With PBE+D3(BJ), we obtain for an isolated sheet of BiSb<sub>3</sub>Se<sub>2</sub>Te<sub>4</sub> [Cm] (1 monolayer) an average distance from each atom to its closest neighbor of 2.975 Å, a thickness d from the bottommost to the topmost atom of 7.150 Å, an a-axis lattice constant of 4.181 Å and a cell length b of 7.251 Å.
With GGA-PBEsol, we obtain for V<sub>3</sub>MoO<sub>6</sub> [R3] a total magnetic moment per atom of 0.31 μB/atom.
With r²SCAN, we obtain for Se incorporated on the Cl sublattice (next to 2 K and 4 Na) in NaKCl<sub>2</sub> [P4/mmm] (site fraction 1/16) a cell spin magnetic moment of 0.999 μB and a largest single-site spin moment (m<sub>max</sub>) of 0.526 μB.
With optB88-vdW, we obtain for the (11-20) surface plane of akimotoite (magnesium metasilicate) [R-3] (7.1-Å-thick slab) an IP of 7.07 eV.
With PET-OMat-S+D3(BJ) (machine-learned potential), we obtain for Ge substituting for As in Mg6As2BiSb [Fmm2] (1 in 10) a substitution energy of 1.08 eV.
Calculations on Mg4ZnO5 [Immm] with MACE-MPA-0 (machine-learned potential) yield a heat of formation of -2.56 eV atom⁻¹.
With GGA-PBEsol, we obtain for the (001) surface of Ta2WSi6 [C222] (13.0 Å film) a DOS near E<sub>F</sub> (about ±0.2 eV) of 0.597 states/eV per atom.
With GGA-PBE, we obtain for the (11-20) surface of Ni2Cu5 [R-3m] (6.3 Å film) a computed band gap of 0.00 eV.
Calculations on Zn<sub>3</sub>NiTiSiO<sub>8</sub> [R3m] with CHGNet 0.3.0 (machine-learned potential) yield a bulk modulus of 163 GPa.
With GGA-PBE, we obtain for the (001) surface plane of W<sub>2</sub>MoSi<sub>6</sub> [C222] (13.3-Å-thick slab) an E<sub>surf</sub> of 1.99 J m⁻².
With HSE, we obtain for ScAl<sub>3</sub>N<sub>4</sub> [Pm-3m] a computed band gap of 3.43 eV.
With LAK, we obtain for a neutral Ni-on-Te antisite in 1T-NiTe2 [P-3m1] (27-atom cell) a DOS near E<sub>F</sub> (about ±0.4 eV) of 0.461 states/eV per atom.
With PET-OMAD-S+D3(BJ) (machine-learned potential), we obtain for the (11-20) surface plane of GaInN<sub>2</sub> [R-3m] (6.3-Å-thick slab) an E<sub>surf</sub> of 1.99 J m⁻².
Calculations on an isolated sheet of HfSnS<sub>4</sub> [C2/m] (thickness of 2 layers) with LDA (remark: doubtful: the gap is so narrow that the bands may be crossed or inverted) yield a computed band gap of 0.12 eV.
Calculations on Mg<sub>2</sub>Cu<sub>2</sub>SnSb [Pmn2<sub>1</sub>] with GGA-PBEsol yield a V/N of 19.4 Å³ per atom.
With GGA-PBE, we obtain for the (010) surface plane of orthorhombic zinc silicon nitride (6.3-Å-thick slab) an IP of 6.04 eV.